First-principles data

r²SCAN+rVV10 predicts that α-CsCl (space group Pm-3m) has a Pugh's ductility index (B/G) of 1.64, a longitudinal acoustic velocity of 3.06 km/s, a transverse speed of sound of 1.77 km/s, a Debye sound velocity v_D of 1.97 km/s, a characteristic Debye temperature Θ of 181 K and a theoretical minimum κ_L of 0.35 W/(m·K). In experiments on it, the longitudinal speed of sound is 2.809 km/s (CsCl type, 298 K, Hill average from single-crystal constants, ultrasonic pulse), the transverse speed of sound is 1.594 km/s (CsCl type, 286 K, Hill average from single-crystal constants, ultrasonic pulse) and the Debye temperature is 180 K (calorimetric, approximate high-temperature limit).
r²SCAN+rVV10 gives RbGeP (space group Cm) a computed E_g (direct) of 2.25 eV.
r²SCAN+U predicts that MnCsO2 (space group C2/c) has a hole effective mass along the c axis of 2.4 mₑ, an effective hole mass m_h along the reciprocal axis a* of 22 mₑ and a hole effective mass along b of 28 mₑ.
HSE06 gives AcSiBr (space group R-3m) a computed E_g (with SOC) of 0.00 eV.
r²SCAN gives Au2RhHf (space group Cmcm) an imaginary dielectric function ε_2 (interband only) at 3 eV of 20 and an imaginary dielectric function ε_2 (interband only) at 5 eV of 10.
r²SCAN+rVV10 predicts that C9H7NO2 (space group P21) has a ΔH_f of -0.2 eV per atom.
r²SCAN predicts that CeAsS (space group Pnma) has an incompressibility of 70 GPa.
r²SCAN gives Ni8IrS8 (space group Fm-3m) a bare conduction-electron plasma energy E_p of 2.54 eV, an energy of the lowest plasmon mode of 4.23 eV, a transparency window width above the plasmon energy of 0.00 eV, a solar absorptance of an opaque sample of 47 %, a luminous transmittance of a 10 nm thick film of 26 % and a ⟨ε_2^inter⟩ (800–2500 nm) of 23.
r²SCAN+U gives Cu2CrF6 (space group Pnnm) an ω_p of 0.25 eV, a root-mean-square Fermi velocity of 0.37 ×10⁵ m/s, an electrical resistivity times electron MFP of 325 ×10⁻¹⁶ Ω m², a minimum plasma energy ħω_p of 0.14 eV, a largest principal plasma frequency of 0.35 eV and a best-axis ρλ of 189 ×10⁻¹⁶ Ω m².
r²SCAN gives PbMg3C4O12 (space group R32) a V/N of 11 Å³/atom.
r²SCAN+rVV10 gives C6H11NO2 (space group P-1) a hole effective mass m_h* at 10° from [010] of 3.5 mₑ and a m* of holes at 14° from the normal to (001) of 13 mₑ.
r²SCAN predicts that TaHf5N6 (space group C2/m) has a G of 155 GPa, a Young's modulus of 394 GPa, a ν of 0.27, a crystal density of 14 g/cc, a bulk modulus (K) of 291 GPa and an elastic anisotropy index Aᵁ of 0.81.
r²SCAN gives VAgS2 (space group C2/m) an energy offset ΔE to the next same-spin valence band of 0.23 eV.
r²SCAN predicts that AlCr4B6 MAB phase has a μ_0M_s of 0.34 T and a spin polarization ratio at the Fermi level of 45 %.
r²SCAN predicts that CuAu5Si (space group P4/mmm) has a C_abs/V of a small sphere in water (400–700 nm) of 26 μm²/μm³ and a C_abs/V of a small sphere in water (700–1350 nm) of 2.3 μm²/μm³.
HSE06 predicts that Au4Zn4Sn (space group I4/m) has a computed band-gap energy of 0.0 eV.
r²SCAN+U gives VNbRa2O6 (space group I4/mmm) an electron mass m* in the basal (ab) plane of 0.46 mₑ.
r²SCAN+rVV10 gives C9H6FNO2 (space group P2_1/c) a V/N of 9 Å³/atom.
r²SCAN predicts that Ta2Co3S8 (space group Pbam) has a d_NN(Co–S) of 2.21 Å and a d_NN(Ta–S) of 2.42 Å.
r²SCAN predicts that AlNi3Mn2 (space group P-3m1) has a Mn 3d partial density of states at the Fermi level per eV per Mn atom of 0.22, a Ni 3d partial density of states at the Fermi level per eV per Ni atom of 0.96 and an Al 3p partial density of states at the Fermi level per eV per Al atom of 0.40.
HSE06 predicts that Sr3GeO5 (space group P4/ncc) has a computed E_g (direct) of 4.63 eV and a computed E_g (with SOC) of 4.63 eV.
HSE06 gives Sc2N (space group I41/amd) a computed band-gap energy of 0.0 eV.
r²SCAN gives Pt5Rh3 (space group P4/mmm) a V/N of 15 Å³/atom.
r²SCAN predicts that Cu2TaHfGe4 (space group P4mm) has an imaginary dielectric function ε_2 (interband only) at 3 eV of 18 and an imaginary dielectric function ε_2 (interband only) at 5 eV of 13.
r²SCAN shifted to the HSE06 gap predicts that Ag6TeO6 (space group R-3) has a long-wavelength refractive index of 2.36, an ε_inf of 5.57, a refractive index at 589 nm of 2.59, a zero-frequency electronic birefringence Δn(0) of 0.039, a birefringence (λ = 589 nm) of 0.002 and a threshold energy for direct absorption of 1 per micrometer of 2.06 eV.
r²SCAN gives HfZr5N5 (space group C2/m) an intensity reflection coefficient at 450 nm of 57 %, an intensity reflection coefficient at 550 nm of 63 %, an intensity reflection coefficient at 633 nm of 65 % and an intensity reflection coefficient at 650 nm of 65 %.
r²SCAN gives Ta5B6 (space group Cmmm) an intensity reflection coefficient at 450 nm of 47 %, an intensity reflection coefficient at 550 nm of 52 %, an intensity reflection coefficient at 633 nm of 57 % and an intensity reflection coefficient at 650 nm of 57 %.
r²SCAN+U gives USrKBr6 (space group P-31c) a ΔH_f of -2.0 eV per atom.
r²SCAN gives RuNiNb6 (space group I4/mmm) a ΔH_f of -0.1 eV per atom.
r²SCAN predicts that Eu2SiO7C (space group P-1) has a principal EFG component V_zz at the Si site of 1.64 ×10²¹ V/m², a η_Q(Si) of 0.51, a principal EFG component V_zz at the C site of 3.08 ×10²¹ V/m² and a η_Q(C) of 0.10.
r²SCAN gives VNbCAs (space group P6_3mc) an imaginary dielectric function ε_2 (interband only) at 0.5 eV of 28, an imaginary dielectric function ε_2 (interband only) at 0.75 eV of 50, an imaginary dielectric function ε_2 (interband only) at 1 eV of 44, an imaginary dielectric function ε_2 (interband only) at 1.25 eV of 32, an imaginary dielectric function ε_2 (interband only) at 1.5 eV of 28 and an imaginary dielectric function ε_2 (interband only) at 2 eV of 22.
r²SCAN gives Fr2CdZn3F12 (space group R-3m) a worst-axis ρ_0λ of 71.5 ×10⁻¹⁶ Ω m² and a spin polarization of the current of -100 %.